Computed values

Task: estimate the ωB97M-V//r2SCAN+rVV10 result for the reaction NH2* + benzotriazole → C6H4N3* + NH3 on amorphous Si3N4 surface with 4.3 NH2 nm⁻² and 4.3 NH nm⁻² (1.16 nm² cell) (remark: r2SCAN+rVV10 missed its lab check on barriers; its edge-sharing tetrahedra may be unusually reactive; one patch of a glass that a learned potential made; the saddle may be that of another motion; the slab has a lower form).
Answer: activation barrier relative to the adsorbed state 1.22 eV and transition-state level, with the zero of energy at the separated reactants 0.08 eV

Task: estimate the transition-state theory on PBE0-D3(BJ) result for the gas-phase reaction SnMe3(nPr) → SnHMe3 + propene (remark: not checked against measurements).
Answer: log10 of the high-pressure-limit rate constant in s⁻¹ at 200 °C -20.7, log10 of the high-pressure-limit rate constant in s⁻¹ at 300 °C -14.7 and log10 of the high-pressure-limit rate constant in s⁻¹ at 400 °C -10.5

Q: What does HSE06 (partly with r2SCAN force constants) + T-matrix and Boltzmann transport give for Nb on Zn's site in ZnInGaO4 (space group R3m) (ordered model, charge +3, no free-carrier scattering, 1e20 defects/cm³) (remark: the same calculation in r2SCAN missed its lab check on dopants that give free carriers; the defect's scattering is probably a little low; the real, disordered material conducts heat much less well)?
A: The in-plane (⊥ c) lattice thermal conductivity at 300 K is 19.9 W m⁻¹ K⁻¹ and the lattice contribution to the thermal conductivity in the c direction at 300 K is 13.7 W m⁻¹ K⁻¹.

Task: estimate the transition-state theory on rev-vdW-DF2//r2SCAN+rVV10 result for the reaction O-H* + Hf(MeCp)2Me(OMe) → O-Hf(MeCp)2Me* + MeOH (Hf(MeCp)2Me(OMe) = methoxo(methyl)bis(methylcyclopentadienyl)hafnium) at a full inhibitor layer of bis(dimethylamino)dimethylsilane (bound by SiMe2(NMe2)2 + H* → SiC4H12N* + C2H7N; 1.7 per nm²), less one molecule per cell, on a-HfO2 with an OH site density of 6.7 sites/nm² (1.19 nm² cell, gas at 10 Pa) (remark: not checked against measurements; a spectator ligand has slipped on or left its metal; one patch of a glass that a learned potential made; with estimated vibrations).
Answer: log10 of the back-reaction rate constant in s⁻¹ at 250 °C 10.7

Q: What does LAK with a full core hole on r2SCAN geometries give for an O atom (neighbours Zn at 1.97 Å (which has 4 O), In at 2.13 Å (6 O), Ga at 2.15 Å (5 O), In at 2.21 Å (5 O)) in amorphous oxide with a metal composition of In:Ga:Zn = 10:1:1 (defect-free, quenched sample 2, 1 eV broadening, energy scale calibrated to ZnO's measured peak) (remark: such values missed their lab check; a learned potential made the glass)?
A: The O K-edge XANES onset energy at σ = 0.25 Mb is 531.65 eV, the normalized first moment of the O K-edge XAS spectrum over 528–548 eV is 538.31 eV, the oxygen K-edge absorption peak energy (1st of 2 peaks) is 533.8 eV and the O K-edge photoabsorption peak location (no. 2 of 2) is 537.8 eV.

Task: estimate the HSE06 (relaxed in HSE06) result for Cl_i defect in amorphous In-Zn oxide, cation ratio In:Zn = 1:1 (at a site where it rests at charge -1 as a chloride ion, with Cl bonded to In at 2.59 Å, Zn at 2.73 Å, Zn at 2.74 Å, In at 2.85 Å, Fermi level at the conduction band minimum, against ½Cl2) (remark: a learned potential made the glass; not checked against measurements; one site in one model).
Answer: formation energy in charge state -1 -0.56 eV

Task: estimate the DD-PBE0 + transition-state theory with r2SCAN prefactors result for vacant O site in amorphous In–Ga–Zn oxide (In:Ga:Zn = 2:1:2) (161-atom sample no. 3) (remark: a learned potential made the glass; not checked against measurements).
Answer: activation energy of the defect diffusion coefficient, charge +2, 100–400 °C 1.37 eV and base-10 logarithm of the diffusivity prefactor D0 in cm²/s in the +2 charge state, 100–400 °C -1.7

Q: What does optB88-vdW//r2SCAN+rVV10 give for the reaction Si-H* + SiMe3(NMe2) → Si-SiMe3* + HNMe2 (SiMe3(NMe2) = (dimethylamino)trimethylsilane) on Si0.5Ge0.5(100)-(2×1) slab with one H adsorbed on each atom of the surface dimers (1.22 nm² cell) (remark: r2SCAN+rVV10 missed its lab check on barriers; one random arrangement of the alloy)?
A: The activation barrier relative to the adsorbed state is 1.20 eV and the transition-state level, with the zero of energy at the separated reactants is 0.58 eV.